DFT results

| crystal | space group | system | functional | remark | result |
|---|---|---|---|---|---|
| Au<sub>5</sub>AgAl | P4/mmm | - | PET-OMAD-S (machine-learned potential) | - | formation energy per atom -0.2 eV atom⁻¹ |
| Ga<sub>2</sub>TeS<sub>4</sub> | C2/m | - | r2SCAN+D3(BJ) | without LO-TO splitting | highest optical phonon frequency at Γ 408 cm^-1 |
| Mo2RhPt | Pmmm | - | PET-MAD-S 1.6 (machine-learned potential) | - | formation energy per atom -0.2 eV atom⁻¹ |
| Al<sub>5</sub>P<sub>4</sub>As | I-4m2 | at 1 GPa | TASK | - | calculated VBM–CBM gap 2.4 eV |
| La<sub>4</sub>CuGa | P4/mmm | - | rev-vdW-DF2 | - | mean density of states in a window of roughly ±0.2 eV centred on E<sub>F</sub> 1.065 states/eV per atom |
| MgSc<sub>2</sub>Cd | Fm-3m | - | DFT-LDA | - | mean density of states in a window of roughly ±0.2 eV centred on E<sub>F</sub> 1.139 states/eV per atom; average v<sub>F</sub> 2.205 10⁵ m/s |
| CaAuZn2Sn | I4mm | - | PET-MAD-S 1.6 (machine-learned potential) | - | mean atomic volume 21 Å^3/atom |
| beta-HgS | - | +1% axial strain along [001] at fixed cross-section | DFT (PBEsol) | - | strain energy per atom 0.347 meV atom⁻¹; σ<sub>uniaxial</sub> (tensile > 0) 0.693 GPa |
| L10 MnAl | - | (110) biaxial strain, ε = -2.4% | HSE03 | doubtful | lowest optical phonon frequency at Γ (imaginary shown as negative) 251.6 cm^-1 |
| ScCuGe | P-62m | - | TASK | - | mean density of states in a window of roughly ±0.2 eV centred on E<sub>F</sub> 0.128 states/eV per atom |
| FrKBr<sub>2</sub> | R-3m | lattice parameters set to FrKCl<sub>2</sub> values | DFT (PBEsol) | - | lowest optical phonon frequency at Γ (imaginary shown as negative) 65.80 cm^-1; average electronic part of the relative permittivity 2.962; directionally averaged long-wavelength refractive index 1.721; optical birefringence (extraordinary minus ordinary) 0.017 |
| PbO | I4/m | [100], [001] shear strain component = +1.2% | r2SCAN+rVV10 | - | lowest optical phonon frequency at Γ (imaginary shown as negative) 21.23 cm^-1 |
| V<sub>3</sub>W<sub>5</sub> | Im-3m | lattice parameters set to Nb<sub>3</sub>W<sub>5</sub> values | DFT (PBEsol) | - | electron-phonon coupling constant λ 0.243; conduction-electron mean free path at 300 K 13.46 nm |
| NbPd | P4/mmm | - | RPA@r2SCAN | - | formation energy per atom -0.3 eV atom⁻¹ |
| Pb2FeWO6 | Fm-3m | on the lattice of Ba2FeWO6 | LAK | - | magnetization M 0.4 μ_B/atom |
| HfNbCS | P-6m2 | - | vdW-DF2 | - | calculated VBM–CBM gap 0.0 eV |